When Ti2Mo2Se5Te3 [P3m1] (+2% biaxial strain in the (0001) plane) is calculated with r²SCAN+rVV10, the strain perpendicular to the (0001) plane is -1.053 %.

When HfSi5C6 [R3] (-1.5% biaxial strain in the (0001) plane) is calculated with DFT-r2SCAN, the strain perpendicular to the (0001) plane is 0.856 %.

When HfPbSe<sub>3</sub>Te [P3m1, trigonal] (biaxially strained by +2.4% in the (0001) plane) is calculated with r²SCAN+D3(BJ), the strain perpendicular to the (0001) plane is -2.048 %.

When tin(II) selenide [P3m1, trigonal] (biaxially strained by +2.4% in the (0001) plane) is calculated with r²SCAN+rVV10, the strain perpendicular to the (0001) plane is -2.890 %.

When Sn2SSeTe2 [P3m1, no. 156] (+1% isotropic strain within the (0001) plane) is calculated with r²SCAN+D3(BJ), the strain perpendicular to the (0001) plane is -1.193 %.

When CeCuGe [P63/mmc] (-0.8% biaxial strain in the (0001) plane) is calculated with DFT-PBEsol, the strain perpendicular to the (0001) plane is 1.379 %.

We ran DFT-r2SCAN on MnNi3Ga2 [P-3m1] (-1.5% biaxial strain in the (0001) plane) and found that its strain perpendicular to the (0001) plane is 0.966 %.

When ε-titanium(II) oxide (biaxially strained by +3% in the (0001) plane) is calculated with DFT-r2SCAN, the strain perpendicular to the (0001) plane is -1.790 %.

When In<sub>2</sub>Al<sub>5</sub>As<sub>6</sub>Sb [R3m, rhombohedral] (biaxially strained by -1.5% in the (0001) plane) is calculated with DFT-r2SCAN, the strain perpendicular to the (0001) plane is 0.767 %.

We ran DFT-r2SCAN on LaHfNbO<sub>6</sub> [P-31c, trigonal] (biaxially strained by +1% in the (0001) plane) and found that its strain perpendicular to the (0001) plane is -1.249 %.

We ran DFT-r2SCAN on Mg<sub>2</sub>Co<sub>3</sub>Ga [R-3m, rhombohedral] (biaxially strained by -1% in the (0001) plane) and found that its strain perpendicular to the (0001) plane is 0.409 %.

We ran r²SCAN+rVV10 on GST-124 [R3m, rhombohedral] (biaxially strained by -1% in the (0001) plane) and found that its strain perpendicular to the (0001) plane is 0.799 %.

We ran DFT-HSE06 on CdZn<sub>4</sub>O<sub>5</sub> [R3m, rhombohedral] (biaxially strained by +1% in the (0001) plane) and found that its strain perpendicular to the (0001) plane is -0.813 %.

We ran DFT-r2SCAN on SnGe3 [R3m] (+1% biaxial strain in the (0001) plane) and found that its strain perpendicular to the (0001) plane is -0.400 %.

When 2H-niobium disulphide (biaxially strained by -1.2% in the (0001) plane) is calculated with r²SCAN+D3(BJ), the strain perpendicular to the (0001) plane is 0.421 %.

When HfZrNbTe<sub>6</sub> [P3m1, trigonal] (biaxially strained by -0.8% in the (0001) plane) is calculated with r²SCAN+rVV10, the strain perpendicular to the (0001) plane is 0.469 %.